First-principles data

Calculations on Mg4GeSi (R-3m, No. 166) (temperature: 300) with Boltzmann equation in PET-MAD, on a structure that the potential relaxed and DFT didn't yield a mean LTC at 300 K (phonon Boltzmann equation, machine-learned force field) of 6.59 W m⁻¹ K⁻¹, a BTE-calculated κ_latt in the direction of easiest heat flow at 300 K (ML interatomic potential) of 6.80 W m⁻¹ K⁻¹, a κL along the lowest-κ direction at 300 K (MLIP, BTE) of 6.18 W m⁻¹ K⁻¹, an anisotropy factor κ_lat(max)/κ_lat(min) at T = 300 K from the BTE with MLIP force constants of 1.10, a directionally averaged lattice thermal conductivity κL of the isotopically pure crystal at 300 K from the phonon BTE with an ML potential of 6.88 W m⁻¹ K⁻¹ and a mean frequency-normalised phonon linewidth at 300 K from MLIP-based Boltzmann transport of 1.49 %.
With Boltzmann equation in PET-OMat, on a structure that the potential relaxed and DFT didn't, we obtain for Ac2O3 (P-3m1, No. 164) (temperature: 300) a mean LTC at 300 K (phonon Boltzmann equation, machine-learned force field) of 2.67 W m⁻¹ K⁻¹, a BTE-calculated κ_latt in the direction of easiest heat flow at 300 K (ML interatomic potential) of 2.86 W m⁻¹ K⁻¹, a κL along the lowest-κ direction at 300 K (MLIP, BTE) of 2.29 W m⁻¹ K⁻¹, an anisotropy factor κ_lat(max)/κ_lat(min) at T = 300 K from the BTE with MLIP force constants of 1.25, a directionally averaged lattice thermal conductivity κL of the isotopically pure crystal at 300 K from the phonon BTE with an ML potential of 2.68 W m⁻¹ K⁻¹ and a mean frequency-normalised phonon linewidth at 300 K from MLIP-based Boltzmann transport of 4.79 %.
Calculations on Y2O2(O2) (C2/m) (temperature: 300, grain: 20) with Boltzmann equation in PET-MAD, on a structure that the potential relaxed and DFT didn't yield a mean LTC at 300 K (phonon Boltzmann equation, machine-learned force field) of 17.18 W m⁻¹ K⁻¹, a BTE-calculated κ_latt in the direction of easiest heat flow at 300 K (ML interatomic potential) of 18.77 W m⁻¹ K⁻¹, a κL along the lowest-κ direction at 300 K (MLIP, BTE) of 14.56 W m⁻¹ K⁻¹, an anisotropy factor κ_lat(max)/κ_lat(min) at T = 300 K from the BTE with MLIP force constants of 1.29, a directionally averaged lattice thermal conductivity κL of the isotopically pure crystal at 300 K from the phonon BTE with an ML potential of 17.19 W m⁻¹ K⁻¹ and a mean frequency-normalised phonon linewidth at 300 K from MLIP-based Boltzmann transport of 1.19 %.
With Boltzmann equation in PET-MAD, on a structure that the potential relaxed and DFT didn't, we obtain for LiTiV3O10 (Pm) (temperature: 300, grain: 50) a mean LTC at 300 K (phonon Boltzmann equation, machine-learned force field) of 2.53 W m⁻¹ K⁻¹, a BTE-calculated κ_latt in the direction of easiest heat flow at 300 K (ML interatomic potential) of 4.24 W m⁻¹ K⁻¹, a κL along the lowest-κ direction at 300 K (MLIP, BTE) of 1.25 W m⁻¹ K⁻¹, an anisotropy factor κ_lat(max)/κ_lat(min) at T = 300 K from the BTE with MLIP force constants of 3.40, a directionally averaged lattice thermal conductivity κL of the isotopically pure crystal at 300 K from the phonon BTE with an ML potential of 2.54 W m⁻¹ K⁻¹ and a mean frequency-normalised phonon linewidth at 300 K from MLIP-based Boltzmann transport of 5.34 %.
With Boltzmann equation in PET-MAD, on a structure that the potential relaxed and DFT didn't, we obtain for PtSnS (Pca21) (temperature: 300) a mean LTC at 300 K (phonon Boltzmann equation, machine-learned force field) of 15.87 W m⁻¹ K⁻¹, a BTE-calculated κ_latt in the direction of easiest heat flow at 300 K (ML interatomic potential) of 17.33 W m⁻¹ K⁻¹, a κL along the lowest-κ direction at 300 K (MLIP, BTE) of 13.67 W m⁻¹ K⁻¹, an anisotropy factor κ_lat(max)/κ_lat(min) at T = 300 K from the BTE with MLIP force constants of 1.27, a directionally averaged lattice thermal conductivity κL of the isotopically pure crystal at 300 K from the phonon BTE with an ML potential of 16.53 W m⁻¹ K⁻¹ and a mean frequency-normalised phonon linewidth at 300 K from MLIP-based Boltzmann transport of 0.32 %.
With Boltzmann equation in PET-MAD, on a structure that the potential relaxed and DFT didn't, we obtain for Cu2ZnSiTe2S2 (C2) (temperature: 300) a mean LTC at 300 K (phonon Boltzmann equation, machine-learned force field) of 5.47 W m⁻¹ K⁻¹, a BTE-calculated κ_latt in the direction of easiest heat flow at 300 K (ML interatomic potential) of 5.80 W m⁻¹ K⁻¹, a κL along the lowest-κ direction at 300 K (MLIP, BTE) of 5.23 W m⁻¹ K⁻¹, an anisotropy factor κ_lat(max)/κ_lat(min) at T = 300 K from the BTE with MLIP force constants of 1.11, a directionally averaged lattice thermal conductivity κL of the isotopically pure crystal at 300 K from the phonon BTE with an ML potential of 5.57 W m⁻¹ K⁻¹ and a mean frequency-normalised phonon linewidth at 300 K from MLIP-based Boltzmann transport of 2.21 %.
With Boltzmann equation in PET-OMat, on a structure that the potential relaxed and DFT didn't, we obtain for Gd3ScO6 (R-3) (temperature: 300) (remark: without scattering by spins) a mean LTC at 300 K (phonon Boltzmann equation, machine-learned force field) of 7.44 W m⁻¹ K⁻¹, a BTE-calculated κ_latt in the direction of easiest heat flow at 300 K (ML interatomic potential) of 7.70 W m⁻¹ K⁻¹, a κL along the lowest-κ direction at 300 K (MLIP, BTE) of 6.92 W m⁻¹ K⁻¹, an anisotropy factor κ_lat(max)/κ_lat(min) at T = 300 K from the BTE with MLIP force constants of 1.11, a directionally averaged lattice thermal conductivity κL of the isotopically pure crystal at 300 K from the phonon BTE with an ML potential of 7.48 W m⁻¹ K⁻¹ and a lattice thermal conductivity κa at 300 K (Boltzmann transport, ML potential) of 7.70 W m⁻¹ K⁻¹.
Calculations on Mg3ZnTe4 (P-43m, No. 215) (temperature: 300, grain: 20) with Boltzmann equation in PET-MAD, on a structure that the potential relaxed and DFT didn't yield a mean LTC at 300 K (phonon Boltzmann equation, machine-learned force field) of 12.60 W m⁻¹ K⁻¹, a BTE-calculated κ_latt in the direction of easiest heat flow at 300 K (ML interatomic potential) of 12.60 W m⁻¹ K⁻¹, a κL along the lowest-κ direction at 300 K (MLIP, BTE) of 12.60 W m⁻¹ K⁻¹, an anisotropy factor κ_lat(max)/κ_lat(min) at T = 300 K from the BTE with MLIP force constants of 1.00, a directionally averaged lattice thermal conductivity κL of the isotopically pure crystal at 300 K from the phonon BTE with an ML potential of 13.14 W m⁻¹ K⁻¹ and a mean frequency-normalised phonon linewidth at 300 K from MLIP-based Boltzmann transport of 0.90 %.
With Boltzmann equation in PET-MAD, on a structure that the potential relaxed and DFT didn't, we obtain for MgHfO3 (R3c, No. 161) (temperature: 300) a mean LTC at 300 K (phonon Boltzmann equation, machine-learned force field) of 12.00 W m⁻¹ K⁻¹, a BTE-calculated κ_latt in the direction of easiest heat flow at 300 K (ML interatomic potential) of 13.74 W m⁻¹ K⁻¹, a κL along the lowest-κ direction at 300 K (MLIP, BTE) of 11.14 W m⁻¹ K⁻¹, an anisotropy factor κ_lat(max)/κ_lat(min) at T = 300 K from the BTE with MLIP force constants of 1.23, a directionally averaged lattice thermal conductivity κL of the isotopically pure crystal at 300 K from the phonon BTE with an ML potential of 12.10 W m⁻¹ K⁻¹ and a mean frequency-normalised phonon linewidth at 300 K from MLIP-based Boltzmann transport of 1.39 %.
With Boltzmann equation in PET-MAD, on a structure that the potential relaxed and DFT didn't, we obtain for NaGeHP2O8 (Pc) (temperature: 300) a mean LTC at 300 K (phonon Boltzmann equation, machine-learned force field) of 3.74 W m⁻¹ K⁻¹, a BTE-calculated κ_latt in the direction of easiest heat flow at 300 K (ML interatomic potential) of 5.34 W m⁻¹ K⁻¹, a κL along the lowest-κ direction at 300 K (MLIP, BTE) of 2.85 W m⁻¹ K⁻¹, an anisotropy factor κ_lat(max)/κ_lat(min) at T = 300 K from the BTE with MLIP force constants of 1.87, a directionally averaged lattice thermal conductivity κL of the isotopically pure crystal at 300 K from the phonon BTE with an ML potential of 3.75 W m⁻¹ K⁻¹ and a mean frequency-normalised phonon linewidth at 300 K from MLIP-based Boltzmann transport of 2.10 %.
With Boltzmann equation in PET-MAD, on a structure that the potential relaxed and DFT didn't, we obtain for In2SnTe (I-42d, No. 122) (temperature: 300, grain: 20) (remark: without scattering by electrons) a mean LTC at 300 K (phonon Boltzmann equation, machine-learned force field) of 5.46 W m⁻¹ K⁻¹, a BTE-calculated κ_latt in the direction of easiest heat flow at 300 K (ML interatomic potential) of 5.47 W m⁻¹ K⁻¹, a κL along the lowest-κ direction at 300 K (MLIP, BTE) of 5.44 W m⁻¹ K⁻¹, an anisotropy factor κ_lat(max)/κ_lat(min) at T = 300 K from the BTE with MLIP force constants of 1.01, a directionally averaged lattice thermal conductivity κL of the isotopically pure crystal at 300 K from the phonon BTE with an ML potential of 5.51 W m⁻¹ K⁻¹ and a lattice thermal conductivity κa at 300 K (Boltzmann transport, ML potential) of 5.47 W m⁻¹ K⁻¹.
With Boltzmann equation in PET-OMat, on a structure that the potential relaxed and DFT didn't, we obtain for EuGd2Te4 (P2/m, No. 10) (temperature: 300) (remark: without scattering by electrons or spins) a mean LTC at 300 K (phonon Boltzmann equation, machine-learned force field) of 2.30 W m⁻¹ K⁻¹, a BTE-calculated κ_latt in the direction of easiest heat flow at 300 K (ML interatomic potential) of 2.83 W m⁻¹ K⁻¹, a κL along the lowest-κ direction at 300 K (MLIP, BTE) of 1.63 W m⁻¹ K⁻¹, an anisotropy factor κ_lat(max)/κ_lat(min) at T = 300 K from the BTE with MLIP force constants of 1.74, a directionally averaged lattice thermal conductivity κL of the isotopically pure crystal at 300 K from the phonon BTE with an ML potential of 2.33 W m⁻¹ K⁻¹ and a lattice thermal conductivity κa at 300 K (Boltzmann transport, ML potential) of 2.27 W m⁻¹ K⁻¹.
With Boltzmann equation in PET-MAD, on a structure that the potential relaxed and DFT didn't, we obtain for Zn2GeSiP4 (I-4, No. 82) (temperature: 300) a mean LTC at 300 K (phonon Boltzmann equation, machine-learned force field) of 28.48 W m⁻¹ K⁻¹, a BTE-calculated κ_latt in the direction of easiest heat flow at 300 K (ML interatomic potential) of 28.65 W m⁻¹ K⁻¹, a κL along the lowest-κ direction at 300 K (MLIP, BTE) of 28.13 W m⁻¹ K⁻¹, an anisotropy factor κ_lat(max)/κ_lat(min) at T = 300 K from the BTE with MLIP force constants of 1.02, a directionally averaged lattice thermal conductivity κL of the isotopically pure crystal at 300 K from the phonon BTE with an ML potential of 29.67 W m⁻¹ K⁻¹ and a mean frequency-normalised phonon linewidth at 300 K from MLIP-based Boltzmann transport of 0.81 %.
Calculations on K2NaAlF6 (Fm-3m, No. 225) (temperature: 300) with Boltzmann equation in PET-MAD, on a structure that the potential relaxed and DFT didn't yield a mean LTC at 300 K (phonon Boltzmann equation, machine-learned force field) of 1.75 W m⁻¹ K⁻¹, a BTE-calculated κ_latt in the direction of easiest heat flow at 300 K (ML interatomic potential) of 1.75 W m⁻¹ K⁻¹, a κL along the lowest-κ direction at 300 K (MLIP, BTE) of 1.75 W m⁻¹ K⁻¹, an anisotropy factor κ_lat(max)/κ_lat(min) at T = 300 K from the BTE with MLIP force constants of 1.00, a directionally averaged lattice thermal conductivity κL of the isotopically pure crystal at 300 K from the phonon BTE with an ML potential of 1.75 W m⁻¹ K⁻¹ and a mean frequency-normalised phonon linewidth at 300 K from MLIP-based Boltzmann transport of 7.53 %.
Calculations on PbZn2SiN4 (Pmn21, No. 31) (temperature: 300) with Boltzmann equation in PET-MAD, on a structure that the potential relaxed and DFT didn't yield a mean LTC at 300 K (phonon Boltzmann equation, machine-learned force field) of 23.52 W m⁻¹ K⁻¹, a BTE-calculated κ_latt in the direction of easiest heat flow at 300 K (ML interatomic potential) of 25.31 W m⁻¹ K⁻¹, a κL along the lowest-κ direction at 300 K (MLIP, BTE) of 21.28 W m⁻¹ K⁻¹, an anisotropy factor κ_lat(max)/κ_lat(min) at T = 300 K from the BTE with MLIP force constants of 1.19, a directionally averaged lattice thermal conductivity κL of the isotopically pure crystal at 300 K from the phonon BTE with an ML potential of 24.06 W m⁻¹ K⁻¹ and a mean frequency-normalised phonon linewidth at 300 K from MLIP-based Boltzmann transport of 0.84 %.
Calculations on Ti(CO3)2 (Pa-3, No. 205) (temperature: 300) with Boltzmann equation in PET-MAD, on a structure that the potential relaxed and DFT didn't yield a mean LTC at 300 K (phonon Boltzmann equation, machine-learned force field) of 1.45 W m⁻¹ K⁻¹, a BTE-calculated κ_latt in the direction of easiest heat flow at 300 K (ML interatomic potential) of 1.45 W m⁻¹ K⁻¹, a κL along the lowest-κ direction at 300 K (MLIP, BTE) of 1.45 W m⁻¹ K⁻¹, an anisotropy factor κ_lat(max)/κ_lat(min) at T = 300 K from the BTE with MLIP force constants of 1.00, a directionally averaged lattice thermal conductivity κL of the isotopically pure crystal at 300 K from the phonon BTE with an ML potential of 1.45 W m⁻¹ K⁻¹ and a mean frequency-normalised phonon linewidth at 300 K from MLIP-based Boltzmann transport of 7.20 %.
Calculations on Mg2SiO4 (Pnma, No. 62) (temperature: 300, grain: 20) with Boltzmann equation in PET-OMat, on a structure that the potential relaxed and DFT didn't yield a mean LTC at 300 K (phonon Boltzmann equation, machine-learned force field) of 8.37 W m⁻¹ K⁻¹, a BTE-calculated κ_latt in the direction of easiest heat flow at 300 K (ML interatomic potential) of 10.78 W m⁻¹ K⁻¹, a κL along the lowest-κ direction at 300 K (MLIP, BTE) of 5.07 W m⁻¹ K⁻¹, an anisotropy factor κ_lat(max)/κ_lat(min) at T = 300 K from the BTE with MLIP force constants of 2.12, a directionally averaged lattice thermal conductivity κL of the isotopically pure crystal at 300 K from the phonon BTE with an ML potential of 8.48 W m⁻¹ K⁻¹ and a mean frequency-normalised phonon linewidth at 300 K from MLIP-based Boltzmann transport of 1.50 %. When it is measured, the thermal conductivity is 3.3 W/(m K) (forsterite, ceramic).
With Boltzmann equation in PET-MAD, on a structure that the potential relaxed and DFT didn't, we obtain for rock-salt MgS (Fm-3m) (temperature: 300) a mean LTC at 300 K (phonon Boltzmann equation, machine-learned force field) of 17.80 W m⁻¹ K⁻¹, a BTE-calculated κ_latt in the direction of easiest heat flow at 300 K (ML interatomic potential) of 17.80 W m⁻¹ K⁻¹, a κL along the lowest-κ direction at 300 K (MLIP, BTE) of 17.80 W m⁻¹ K⁻¹, an anisotropy factor κ_lat(max)/κ_lat(min) at T = 300 K from the BTE with MLIP force constants of 1.00, a directionally averaged lattice thermal conductivity κL of the isotopically pure crystal at 300 K from the phonon BTE with an ML potential of 18.76 W m⁻¹ K⁻¹ and a mean frequency-normalised phonon linewidth at 300 K from MLIP-based Boltzmann transport of 1.31 %.
With Boltzmann equation in PET-MAD, on a structure that the potential relaxed and DFT didn't, we obtain for Ca2PF (Pnma, No. 62) (temperature: 300, grain: 20) a mean LTC at 300 K (phonon Boltzmann equation, machine-learned force field) of 3.54 W m⁻¹ K⁻¹, a BTE-calculated κ_latt in the direction of easiest heat flow at 300 K (ML interatomic potential) of 4.26 W m⁻¹ K⁻¹, a κL along the lowest-κ direction at 300 K (MLIP, BTE) of 2.82 W m⁻¹ K⁻¹, an anisotropy factor κ_lat(max)/κ_lat(min) at T = 300 K from the BTE with MLIP force constants of 1.51, a directionally averaged lattice thermal conductivity κL of the isotopically pure crystal at 300 K from the phonon BTE with an ML potential of 3.57 W m⁻¹ K⁻¹ and a mean frequency-normalised phonon linewidth at 300 K from MLIP-based Boltzmann transport of 2.04 %.
With Boltzmann equation in PET-MAD, on a structure that the potential relaxed and DFT didn't, we obtain for Ca2Ti3O8 (C2/m, No. 12) (temperature: 300) a mean LTC at 300 K (phonon Boltzmann equation, machine-learned force field) of 3.47 W m⁻¹ K⁻¹, a BTE-calculated κ_latt in the direction of easiest heat flow at 300 K (ML interatomic potential) of 3.93 W m⁻¹ K⁻¹, a κL along the lowest-κ direction at 300 K (MLIP, BTE) of 2.74 W m⁻¹ K⁻¹, an anisotropy factor κ_lat(max)/κ_lat(min) at T = 300 K from the BTE with MLIP force constants of 1.43, a directionally averaged lattice thermal conductivity κL of the isotopically pure crystal at 300 K from the phonon BTE with an ML potential of 3.48 W m⁻¹ K⁻¹ and a mean frequency-normalised phonon linewidth at 300 K from MLIP-based Boltzmann transport of 6.28 %.
With Boltzmann equation in PET-MAD, on a structure that the potential relaxed and DFT didn't, we obtain for Ag2W2O7 (P-1) (temperature: 300) a mean LTC at 300 K (phonon Boltzmann equation, machine-learned force field) of 1.01 W m⁻¹ K⁻¹, a BTE-calculated κ_latt in the direction of easiest heat flow at 300 K (ML interatomic potential) of 1.29 W m⁻¹ K⁻¹, a κL along the lowest-κ direction at 300 K (MLIP, BTE) of 0.75 W m⁻¹ K⁻¹, an anisotropy factor κ_lat(max)/κ_lat(min) at T = 300 K from the BTE with MLIP force constants of 1.71, a directionally averaged lattice thermal conductivity κL of the isotopically pure crystal at 300 K from the phonon BTE with an ML potential of 1.01 W m⁻¹ K⁻¹ and a mean frequency-normalised phonon linewidth at 300 K from MLIP-based Boltzmann transport of 5.10 %.
Calculations on Zn2VN3 (Cmc21, No. 36) (temperature: 300, grain: 20) with Boltzmann equation in PET-MAD, on a structure that the potential relaxed and DFT didn't yield a mean LTC at 300 K (phonon Boltzmann equation, machine-learned force field) of 31.69 W m⁻¹ K⁻¹, a BTE-calculated κ_latt in the direction of easiest heat flow at 300 K (ML interatomic potential) of 32.22 W m⁻¹ K⁻¹, a κL along the lowest-κ direction at 300 K (MLIP, BTE) of 31.35 W m⁻¹ K⁻¹, an anisotropy factor κ_lat(max)/κ_lat(min) at T = 300 K from the BTE with MLIP force constants of 1.03, a directionally averaged lattice thermal conductivity κL of the isotopically pure crystal at 300 K from the phonon BTE with an ML potential of 33.10 W m⁻¹ K⁻¹ and a mean frequency-normalised phonon linewidth at 300 K from MLIP-based Boltzmann transport of 1.08 %.
Calculations on Ca2FeH6 (Fm-3m, No. 225) (temperature: 300) with Boltzmann equation in PET-MAD, on a structure that the potential relaxed and DFT didn't yield a mean LTC at 300 K (phonon Boltzmann equation, machine-learned force field) of 28.60 W m⁻¹ K⁻¹, a BTE-calculated κ_latt in the direction of easiest heat flow at 300 K (ML interatomic potential) of 28.60 W m⁻¹ K⁻¹, a κL along the lowest-κ direction at 300 K (MLIP, BTE) of 28.60 W m⁻¹ K⁻¹, an anisotropy factor κ_lat(max)/κ_lat(min) at T = 300 K from the BTE with MLIP force constants of 1.00, a directionally averaged lattice thermal conductivity κL of the isotopically pure crystal at 300 K from the phonon BTE with an ML potential of 31.42 W m⁻¹ K⁻¹ and a mean frequency-normalised phonon linewidth at 300 K from MLIP-based Boltzmann transport of 1.50 %.
With Boltzmann equation in PET-MAD, on a structure that the potential relaxed and DFT didn't, we obtain for MgCdTe2 (R3m) (temperature: 300) a mean LTC at 300 K (phonon Boltzmann equation, machine-learned force field) of 6.38 W m⁻¹ K⁻¹, a BTE-calculated κ_latt in the direction of easiest heat flow at 300 K (ML interatomic potential) of 6.67 W m⁻¹ K⁻¹, a κL along the lowest-κ direction at 300 K (MLIP, BTE) of 5.81 W m⁻¹ K⁻¹, an anisotropy factor κ_lat(max)/κ_lat(min) at T = 300 K from the BTE with MLIP force constants of 1.15, a directionally averaged lattice thermal conductivity κL of the isotopically pure crystal at 300 K from the phonon BTE with an ML potential of 6.54 W m⁻¹ K⁻¹ and a mean frequency-normalised phonon linewidth at 300 K from MLIP-based Boltzmann transport of 1.28 %.
With Boltzmann equation in PET-MAD, on a structure that the potential relaxed and DFT didn't, we obtain for ZnO (P63mc, No. 186) (temperature: 300, grain: 50) a mean LTC at 300 K (phonon Boltzmann equation, machine-learned force field) of 54.01 W m⁻¹ K⁻¹, a BTE-calculated κ_latt in the direction of easiest heat flow at 300 K (ML interatomic potential) of 63.03 W m⁻¹ K⁻¹, a κL along the lowest-κ direction at 300 K (MLIP, BTE) of 49.50 W m⁻¹ K⁻¹, an anisotropy factor κ_lat(max)/κ_lat(min) at T = 300 K from the BTE with MLIP force constants of 1.27, a directionally averaged lattice thermal conductivity κL of the isotopically pure crystal at 300 K from the phonon BTE with an ML potential of 60.51 W m⁻¹ K⁻¹ and a mean frequency-normalised phonon linewidth at 300 K from MLIP-based Boltzmann transport of 0.70 %. As measured, ZnO (wurtzite, P63mc) has a thermal conductivity of 60 W/(m K) (300 K).
Calculations on InSb (F-43m) (temperature: 300, grain: 20) with Boltzmann equation in PET-MAD, on a structure that the potential relaxed and DFT didn't yield a mean LTC at 300 K (phonon Boltzmann equation, machine-learned force field) of 16.47 W m⁻¹ K⁻¹, a BTE-calculated κ_latt in the direction of easiest heat flow at 300 K (ML interatomic potential) of 16.47 W m⁻¹ K⁻¹, a κL along the lowest-κ direction at 300 K (MLIP, BTE) of 16.47 W m⁻¹ K⁻¹, an anisotropy factor κ_lat(max)/κ_lat(min) at T = 300 K from the BTE with MLIP force constants of 1.00, a directionally averaged lattice thermal conductivity κL of the isotopically pure crystal at 300 K from the phonon BTE with an ML potential of 16.57 W m⁻¹ K⁻¹ and a mean frequency-normalised phonon linewidth at 300 K from MLIP-based Boltzmann transport of 0.98 %. Experimentally, it has a thermal conductivity of 15.5 W/(m K).
Calculations on ZnTiO3 (R3c, No. 161) (temperature: 300) with Boltzmann equation in PET-MAD, on a structure that the potential relaxed and DFT didn't yield a mean LTC at 300 K (phonon Boltzmann equation, machine-learned force field) of 5.32 W m⁻¹ K⁻¹, a BTE-calculated κ_latt in the direction of easiest heat flow at 300 K (ML interatomic potential) of 5.58 W m⁻¹ K⁻¹, a κL along the lowest-κ direction at 300 K (MLIP, BTE) of 5.18 W m⁻¹ K⁻¹, an anisotropy factor κ_lat(max)/κ_lat(min) at T = 300 K from the BTE with MLIP force constants of 1.08, a directionally averaged lattice thermal conductivity κL of the isotopically pure crystal at 300 K from the phonon BTE with an ML potential of 5.37 W m⁻¹ K⁻¹ and a mean frequency-normalised phonon linewidth at 300 K from MLIP-based Boltzmann transport of 3.34 %.
Calculations on Sc2GeTe4 (R-3m, No. 166) (temperature: 300) with Boltzmann equation in PET-MAD, on a structure that the potential relaxed and DFT didn't yield a mean LTC at 300 K (phonon Boltzmann equation, machine-learned force field) of 1.63 W m⁻¹ K⁻¹, a directionally averaged lattice thermal conductivity κL of the isotopically pure crystal at 300 K from the phonon BTE with an ML potential of 1.64 W m⁻¹ K⁻¹, a mean frequency-normalised phonon linewidth at 300 K from MLIP-based Boltzmann transport of 3.98 %, a proportion of lattice thermal conductivity due to interband phonon tunnelling at 300 K (Boltzmann transport, machine-learned interatomic potential) of 10.54 %, a four-phonon scattering fraction for heat-carrying phonons at 300 K (BTE, MLIP) of 11.5 % and a phonon mean free path at 50% cumulative lattice thermal conductivity at 300 K (BTE, machine-learning potential) of 31.3 nm.
Calculations on Cu2CdSnSeS3 (Cm) (temperature: 300) with Boltzmann equation in PET-MAD, on a structure that the potential relaxed and DFT didn't yield a mean LTC at 300 K (phonon Boltzmann equation, machine-learned force field) of 4.17 W m⁻¹ K⁻¹, a BTE-calculated κ_latt in the direction of easiest heat flow at 300 K (ML interatomic potential) of 4.68 W m⁻¹ K⁻¹, a κL along the lowest-κ direction at 300 K (MLIP, BTE) of 3.85 W m⁻¹ K⁻¹, an anisotropy factor κ_lat(max)/κ_lat(min) at T = 300 K from the BTE with MLIP force constants of 1.22, a directionally averaged lattice thermal conductivity κL of the isotopically pure crystal at 300 K from the phonon BTE with an ML potential of 4.21 W m⁻¹ K⁻¹ and a mean frequency-normalised phonon linewidth at 300 K from MLIP-based Boltzmann transport of 3.45 %.
With Boltzmann equation in PET-MAD, on a structure that the potential relaxed and DFT didn't, we obtain for Al4GeO8 (C2/m, No. 12) (temperature: 300) a mean LTC at 300 K (phonon Boltzmann equation, machine-learned force field) of 26.42 W m⁻¹ K⁻¹, a BTE-calculated κ_latt in the direction of easiest heat flow at 300 K (ML interatomic potential) of 41.11 W m⁻¹ K⁻¹, a κL along the lowest-κ direction at 300 K (MLIP, BTE) of 15.60 W m⁻¹ K⁻¹, an anisotropy factor κ_lat(max)/κ_lat(min) at T = 300 K from the BTE with MLIP force constants of 2.64, a directionally averaged lattice thermal conductivity κL of the isotopically pure crystal at 300 K from the phonon BTE with an ML potential of 26.81 W m⁻¹ K⁻¹ and a mean frequency-normalised phonon linewidth at 300 K from MLIP-based Boltzmann transport of 0.87 %.
With Boltzmann equation in PET-OMat, on a structure that the potential relaxed and DFT didn't, we obtain for Na4Ni3Ga2O10 (P-1, No. 2) (temperature: 300) a mean LTC at 300 K (phonon Boltzmann equation, machine-learned force field) of 5.92 W m⁻¹ K⁻¹, a BTE-calculated κ_latt in the direction of easiest heat flow at 300 K (ML interatomic potential) of 7.43 W m⁻¹ K⁻¹, a κL along the lowest-κ direction at 300 K (MLIP, BTE) of 3.76 W m⁻¹ K⁻¹, an anisotropy factor κ_lat(max)/κ_lat(min) at T = 300 K from the BTE with MLIP force constants of 1.98, a directionally averaged lattice thermal conductivity κL of the isotopically pure crystal at 300 K from the phonon BTE with an ML potential of 5.95 W m⁻¹ K⁻¹ and a mean frequency-normalised phonon linewidth at 300 K from MLIP-based Boltzmann transport of 1.83 %.
With Boltzmann equation in PET-MAD, on a structure that the potential relaxed and DFT didn't, we obtain for Sc3AsTe3 (I4132, No. 214) (temperature: 300, grain: 20) (remark: without scattering by electrons) a mean LTC at 300 K (phonon Boltzmann equation, machine-learned force field) of 3.31 W m⁻¹ K⁻¹, a BTE-calculated κ_latt in the direction of easiest heat flow at 300 K (ML interatomic potential) of 3.31 W m⁻¹ K⁻¹, a κL along the lowest-κ direction at 300 K (MLIP, BTE) of 3.31 W m⁻¹ K⁻¹, an anisotropy factor κ_lat(max)/κ_lat(min) at T = 300 K from the BTE with MLIP force constants of 1.00, a directionally averaged lattice thermal conductivity κL of the isotopically pure crystal at 300 K from the phonon BTE with an ML potential of 3.34 W m⁻¹ K⁻¹ and a lattice thermal conductivity κa at 300 K (Boltzmann transport, ML potential) of 3.31 W m⁻¹ K⁻¹.